Computed values

gas-phase proton-transfer reaction WH$_{3}$Cl$_{3}$ + H$_{2}$ → WH$_{4}$Cl$_{2}$ + HCl by transition-state theory with Eckart tunneling on ωB97M-V//ωB97X-D3(BJ) (remark: this method missed its lab check on rates; a lower saddle may exist) → log10 of the high-pressure-limit rate constant (cm³ molecule⁻¹ s⁻¹) at 100 °C -29.6, log10 of the high-pressure-limit rate constant (cm³ molecule⁻¹ s⁻¹) at 200 °C -25.8, log10 of the high-pressure-limit rate constant (cm³ molecule⁻¹ s⁻¹) at 300 °C -23.3, log10 of the high-pressure-limit rate constant (cm³ molecule⁻¹ s⁻¹) at 400 °C -21.5
gas-phase ligand exchange WO$_{2}$Cl$_{2}$ + HN(CH$_{3}$)$_{2}$ → WO$_{2}$(N(CH$_{3}$)$_{2}$)Cl + HCl by transition-state theory with Eckart tunneling on r²SCAN-D4//ωB97X-D3(BJ) (remark: the same calculation in ωB97M-V missed its lab check on rates) → log10 of the high-pressure-limit rate constant (cm³ molecule⁻¹ s⁻¹) at 100 °C -18.5, log10 of the high-pressure-limit rate constant (cm³ molecule⁻¹ s⁻¹) at 200 °C -17.7, log10 of the high-pressure-limit rate constant (cm³ molecule⁻¹ s⁻¹) at 300 °C -17.1, log10 of the high-pressure-limit rate constant (cm³ molecule⁻¹ s⁻¹) at 400 °C -16.7